ZrO2 with an amorphous structure, reaction Zr-O + CH3OH → Zr-OCH3 + H-O of one molecule with one Zr-O bond, at one 2.18 Å bond picked for a low product, with the attacked Zr bonded to 6 O, and the leaving O to 4 Zr at angles of 100°, 103° and 106° to the bond
functional: rev-vdW-DF2 on r2SCAN+rVV10 geometries
remark: barely checked against measurements; a learned potential made the glass; other bonds change too; probably about 0.2 eV too low, to judge by coupled cluster on molecules; the search is unsure in glasses with a metal; the attacked bond doesn't fully break
transition-state energy (relative to the free gas and the empty glass): 1.88 eV
activation barrier (from the molecule's lowest state beside the bond): 1.39 eV

interstitial H close to the interface of Al2O3 on the In-terminated (001) surface of InP, 0.5 Å into the amorphous Al2O3 from interface 2, the lower cation-terminated (001) face of InP against Al2O3, bonded to 1 O at charge +1
functional: HISS
remark: one site in one model; shallow levels aren't counted; includes a wider rearrangement of the stack
stable charge across the gap of InP: 1 e

ferroelectric orthorhombic (Pca2_1) HfO2 with 1.56% uncompensated oxygen vacancies (per O site), (001) film at 0% biaxial strain, Hf32O63 cell, uniform polarization reversal with the polar and spacer layers swapping roles
functional: GGA-PBEsol
remark: not checked against measurements
energy of the reversed state relative to the start, with the dopants left in place: 7.7 meV per formula unit
spontaneous polarization (half the charge switched along c): 54.9 μC/cm²

the aqueous cleavage of the Si-B bond of SiF3-BH3⁻ (a cluster model of boron-doped silicon) by OH⁻, 3 further explicit waters, etchant at 1 mol/L, associative path
functional: ωB97M-V/SMD//B3LYP-D4
remark: this method missed its lab check; continuum solvation is poor at so high a charge
Gibbs energy barrier at 25 °C (largest rise from the reactants or any minimum reached first): 114.9 kJ/mol
log10 of the Eyring rate per bond in s⁻¹ (25 °C, 1 mol/L of etchant): -7.3
log10 of the second-order Eyring rate constant per bond in L mol⁻¹ s⁻¹ (25 °C, dilute limit): -7.3

zincite (zinc monoxide), S–Cu complex (SO–CuZn), charge +2, spin 1/2, about C1 symmetry, nucleus: O with 1 Cu at 1.82 Å and 3 Zn at 1.97 to 2.03 Å, 1.82 Å from the atom with the most spin, mean of 2 alike
functional: r2SCAN on HSE06 geometries
quadrupole coupling eQVzz/h of ¹⁷O: -1.39 MHz
net spin on the atom (in its Voronoi cell): 0.091 electrons

silicon carbodiimide nitride [Aea2, no. 41], Y replacing Si (YSi)
functional: DD-RSH-CAM
distance from the Y atom to its nearest neighbour, N (charge +3): 2.27 Å
displacement of the Y atom from the lattice site (charge +3): 2.04 Å
distance from the Y atom to its nearest neighbour, N (charge +2): 2.27 Å
displacement of the Y atom from the lattice site (charge +2): 1.95 Å
distance from the Y atom to its nearest neighbour, N (charge 0): 2.17 Å
displacement of the Y atom from the lattice site (charge 0): 0.87 Å

F-passivated 2×1 Si(100) surface with each dimer atom capped by a single F, one impact of a neutral 50 eV Ar atom, incident at 75° from the normal, on a line that passes 0.63 Å from F 1.5 Å above the top and 1.83 Å from F 1.5 Å above the top, slab at 0 K
functional: RPBE on r2SCAN geometries
remark: not checked against measurements; an atom too slow to escape was removed all the same; one trajectory, not a mean
lasting energy change (of the relaxed slab and whatever left it, at rest, over the untouched slab and the free projectile): 8.10 eV

Co_Rh at the Σ3 (112)[1-10] STGB in CsCl-type RhAl, one solute atom per 0.87 nm²
functional: GGA-PBEsol
remark: not checked against measurements
Rice-Wang change in the work of separation per solute atom (negative if embrittling) (solute left where the cleavage finds it): 0.22 eV

Ta adatom on Zr(0001)
functional: transition-state theory on r2SCAN+rVV10 with PBEsol's prefactor
remark: this method missed its lab check on barriers; the slab's magnetism may be an artefact; only a scale, as the barrier is under 3 kT
rate per path of hopping in the easiest direction (250 °C): 8.9e+10 s⁻¹
rate per path of hopping in the easiest direction (400 °C): 1.6e+11 s⁻¹

HCHO* decomposition to HCO* and H* on the (111) face of rhodium carrying 1.9 acetylacetonate groups per square nanometer, 1.57 nm² cell, acac: acetylacetonate
functional: harmonic transition-state theory on optB88-vdW//rev-vdW-DF2
remark: the same calculation in rev-vdW-DF2 missed its lab check on clean surfaces' barriers
log10 of the forward rate constant in s⁻¹ (200 °C): 12.1
log10 of the forward rate constant in s⁻¹ (300 °C): 12.3
log10 of the forward rate constant in s⁻¹ (400 °C): 12.4
log10 of the backward rate constant in s⁻¹ (300 °C, per site at unit coverages): 8.5

Ga2SSe2 quintuple layer of α-In2Se3 type (Se-Ga-Se-Ga-S from the top), the polar form is the one with its fourfold metal below, in a form with the polarity reversed, on its own relaxed lattice
functional: DFT-LDA
remark: not checked against measurements; the gap closes away from the polar form, so it's sensitive to the k-mesh
energy relative to the polar form: 31.92 meV per 5-atom cell

amorphous Ga-Zn oxide (Ga:Zn = 1:1), O atom (bonded to 2 Ga and 2 Zn; 2.51 Å from the defect) at interstitial H (charge -1; as H on metal; nearest metals Zn at 1.7 Å, Ga at 1.8 Å, Zn at 2.6 Å, Ga at 2.7 Å and Zn at 2.7 Å)
functional: LAK on r2SCAN geometries
remark: such values missed their lab check; a learned potential made the glass; usually not the lowest form at this charge
quadrupole coupling C_Q of ¹⁷O: 3.14 MHz

HCOOH* → COOH* + H* on Mo(110) already carrying 10.7 × 10¹⁴ CO/cm², 1.12 nm² cell
functional: harmonic transition-state theory on r2SCAN+rVV10//rev-vdW-DF2
remark: the same calculation in rev-vdW-DF2 missed its lab check on clean surfaces' barriers; the barrier may be too high, as the path starts above the reactants' lowest state
log10 of the forward rate constant in s⁻¹ (200 °C): 5.4
log10 of the forward rate constant in s⁻¹ (300 °C): 6.8
log10 of the forward rate constant in s⁻¹ (400 °C): 7.8
log10 of the backward rate constant in s⁻¹ (300 °C, per site at unit coverages): 0.3

N interstitial near the SiO2/Si3N4 interface, 1.7 Å into the amorphous SiO2 from interface 1, bonded to 3 Si at charge +1, bonded to 2 Si at charge -3, Fermi level at the VBM of amorphous Si3N4, against N2 molecules
functional: HISS
remark: one site in one model; includes a wider rearrangement of the stack; the defect moves or rebonds away from this site; not converged with the cell's size; its depth differs with its charge; not checked against measurements
formation energy (charge -2): 7.84 eV
formation energy (charge -3): 10.19 eV

m-HfO2(001)/a-SiO2 heterostructure, O atom (bonded to 4 Hf at 2.07 to 2.35 Å; 2.6 Å from the defect's centre; 2.4 Å into the monoclinic HfO2 from the interface) at an O vacancy (charge +2; 3.5 Å into the monoclinic HfO2 from the interface) in a stack
functional: PBEsol ΔSCF on HSE06 geometries
remark: atoms' shifts narrowly missed their lab check; one small model of the interface; atoms move off their sites; the defect has rebonded away from its first site
core-level O 1s binding-energy shift (relative to the same atom without the defect): 0.64 eV
initial-state part of the O 1s shift (relative to the same atom without the defect): 0.67 eV
final-state (screening) part of the O 1s shift (relative to the same atom without the defect): -0.03 eV

the reaction Ta((CH3)3CNH2)(NH)* → Ta(NH)* + (CH3)3CNH2* on N-terminated ε-TaN(10-11)
functional: harmonic transition-state theory on r2SCAN+rVV10//rev-vdW-DF2
remark: the same calculation in rev-vdW-DF2 missed its lab check on barriers
log10 of the forward rate constant in s⁻¹ (200 °C): -0.2
log10 of the forward rate constant in s⁻¹ (300 °C): 2.2
log10 of the forward rate constant in s⁻¹ (400 °C): 3.9
log10 of the backward rate constant in s⁻¹ (300 °C, per site at unit coverages): 0.9

amorphous 1:3:6 indium-gallium-zinc oxide, O atom (bonded to 1 In, 1 Ga and 1 Zn; 3.36 Å from the defect) at an O vacancy (charge +2; the missing O was bonded to 2 Ga and 1 Zn; nearest metals Ga at 1.6 Å, Ga at 2.0 Å, Zn at 2.4 Å, Ga at 3.3 Å and Zn at 3.3 Å)
functional: r2SCAN meta-GGA
remark: not checked against measurements; a learned potential made the glass; includes a lasting rearrangement of the glass; without the cell's charged background, about 0.2 eV higher per unit of positive charge; with the core hole its sign may differ
initial-state O 1s binding-energy shift (relative to its element's mean in the defect-free film): 0.01 eV
initial-state O 1s binding-energy shift (relative to the same atom without the defect): 0.20 eV

Zn_2 on Ru(0001) with 1 ML of H in fcc hollows, lowest flat-lying form
functional: r2SCAN+rVV10
shortest Zn-Zn distance within the cluster: 2.40 Å
shortest distance to a surface H atom: 2.03 Å
net Bader charge on the cluster: 0.72 e
net Hirshfeld spin moment on the cluster: 0.0 μB
adhesion energy against the free cluster frozen in this shape (positive if bound): 2.24 eV

amorphous In-Ga oxide (In:Ga = 3:1), H on metal at an O vacancy holding one H (charge -1; with two electrons trapped on metals)
functional: LAK on r2SCAN geometries
remark: such values missed their lab check, which had only other elements; a learned potential made the glass; most sites may ionize in a larger cell; some sites aren't minima in HSE06; some sites include a lasting rearrangement of the glass; most sites are probably less stable than at charge +1
size of the quadrupole coupling C_Q of ²H (mean over the 7 sites where it's bonded to 1 In and 1 Ga): 0.075 MHz

CuPd [Pm-3m, no. 221], cleavage fracture on (110) planes, cut between atomic planes 2.11 Å apart, with Cu and Pd outermost on both sides
functional: r2SCAN+rVV10 on r2SCAN geometries
remark: not checked against measurements
relaxed work of separation (both faces together, in the 1×1 cell): 3.89 J/m²
rigid work of separation (both faces together, unrelaxed): 3.91 J/m²
peak traction (in rigid separation, estimated at r2SCAN's peak opening): 25.3 GPa

4H-carborundum [P63mc, no. 186], C–Mg complex (C_i–Mg_Si), on the quasi-cubic site of Si, net spin 0 μB at charge 0 and 1 μB at charge -1
functional: HSE06 hybrid DFT
transition level above valence band (0/-1): 1.88 eV
transition level below conduction band (0/-1): 1.26 eV

amorphous 3:1:1 indium-gallium-zinc oxide, In atom (bonded to 6 O; 2.59 Å from the defect) at interstitial H (charge +1; as a hydroxyl; nearest metals In at 2.4 Å, Zn at 2.5 Å, Zn at 2.6 Å, In at 2.6 Å and In at 2.6 Å)
functional: LAK on r2SCAN geometries
remark: such values missed their lab check, which had only other elements; a learned potential made the glass
quadrupole coupling C_Q of ¹¹⁵In: 134 MHz

Mo replacing Al near the interface of amorphous Al2O3 on a single MoS2 layer, 2.3 Å into the amorphous Al2O3 from interface 1, at a site bonded to 4 O
functional: HSE06+D3(BJ)
remark: one site in one model; includes a wider rearrangement of the stack; not converged with the cell's size; this method missed its lab check; includes rebonding
vertical level above valence band of monolayer MoS2 (charge +2 to +1): 2.34 eV
relaxation energy after the vertical transition (charge +2 to +1): 1.35 eV
vertical level above valence band of monolayer MoS2 (charge +1 to +2): -0.11 eV
relaxation energy after the vertical transition (charge +1 to +2): 1.11 eV
mass-weighted displacement ΔQ between the charge states (+2/+1): 18.2 amu^½ Å

hydroxylated anatase TiO2(001) surface (4.7 terminal OH/nm²), surface Ti atom (bonded to 6 O; 1.5 Å below the adsorbate-free surface's top heavy atom) beside intact adsorbed SiCl4, coverage 0.78 per nm²
functional: r2SCAN ΔSCF on r2SCAN+rVV10 geometries
remark: its lab check passed, but had no case like this; the real surface's full reconstruction is left out; less sure, as electrons probably drifted into a level that the hole pulls down; less sure for a transition metal in a compound
core-level Ti 2p3/2 binding-energy shift (relative to the substrate's own line): -0.15 eV
final-state (screening) part of the Ti 2p3/2 shift (relative to the substrate's own line): 0.25 eV